Within r2SCAN, Cu3BSe4 in I-42m, no. 121 is found to have a ρph(300 K) along the best-conducting direction (r2SCAN, SOC-corrected where applicable) of 27.35 μΩ-cm. Within r2SCAN, Y2Ni2In in P4/mbm, no. 127 is found to have a ρph(300 K) along the best-conducting direction (r2SCAN, SOC-corrected where applicable) of 25.94 μΩ-cm. beta-LiAl was studied in r2SCAN, where its ρph(300 K) along the best-conducting direction (r2SCAN, SOC-corrected where applicable) equals 39.18 μΩ-cm. Sc3Se2S2 in C2/m, no. 12 was studied in r2SCAN, where its ρph(300 K) along the best-conducting direction (r2SCAN, SOC-corrected where applicable) equals 25.59 μΩ-cm.